[MS1] Y6In3O2 [I4/mmm]: density of states within about 0.4 eV of the Fermi level = 0.511 states/eV per atom
[HSE06] In3Al4As5Sb2 [Cm], Pb substituting for In (site 2 of 3), 1 in 9: calculated widest gap near the Fermi level = 0.318 eV, calculated gap between filled and empty levels = 0.000 eV